{"formula": "LaSnSbS6", "sg": "P312", "xc": "DD-RSH-CAM", "calculated E_g [eV]": 1.87}
{"formula": "ZrAuZn4", "sg": "P6/mmm", "xc": "rMS-RPBEl", "calculated E_g [eV]": 0.00}
{"formula": "FeIr4", "sg": "I4/m", "xc": "HSE06 hybrid DFT", "remark": "not the ground state", "calculated E_g [eV]": 0.00}
{"formula": "Ga2NP", "sg": "P3m1", "case": "+2.4% biaxial strain in the (10-10) plane", "xc": "HSE06 hybrid DFT", "calculated E_g [eV]": 0.00}
{"formula": "MgTiSe3", "sg": "R-3", "xc": "GLLB-SC", "calculated E_g [eV]": 0.98}
{"formula": "Zn2SnTe2Se2", "sg": "P2", "xc": "AM05", "calculated E_g [eV]": 0.00}
{"formula": "PdPt3Zn4", "sg": "P4/mmm", "case": "on the lattice of PdAu3Zn4", "xc": "r2SCAN meta-GGA", "calculated E_g [eV]": 0.00}
{"formula": "SrLaAgAl", "sg": "F-43m", "case": "on the lattice of SrLaAgSn", "xc": "HSE06 hybrid DFT", "calculated E_g [eV]": 0.00}
{"formula": "Cu2CdGeS2Se2", "sg": "Fmm2", "xc": "HSE06 hybrid DFT", "calculated E_g [eV]": 1.25}
{"formula": "GaB2N2P", "sg": "I-4m2", "case": "on the lattice of AlB2N2P", "xc": "WC", "calculated E_g [eV]": 0.77}
{"formula": "Na2InGaS4", "sg": "I-4", "xc": "HSE06 hybrid DFT", "calculated E_g [eV]": 3.40}
{"formula": "cooperite (platinous sulfide)", "case": "+0.75% shear strain between [110] and [001]", "observed": "PtS (tetragonal, B17, P42/mmc): band gap = 0.64 eV (polycrystal, thermal gap, p-type)", "xc": "revPBE0", "calculated E_g [eV]": 2.39}
{"formula": "Li4Al4SiGe3", "sg": "P-43m", "xc": "GGA-PBEsol", "calculated E_g [eV]": 0.00}
{"formula": "SrB2PtO6", "sg": "R-3", "case": "+3% biaxial strain in the (11-20) plane, other dimensions held", "xc": "r²SCAN0", "calculated E_g [eV]": 4.88}
{"formula": "LiICl2", "sg": "P63/mmc", "xc": "HSE06 hybrid DFT", "calculated E_g [eV]": 2.04}
{"formula": "Mg2Cd4Se5Te", "sg": "P3m1", "xc": "GGA-PBEsol", "calculated E_g [eV]": 0.29}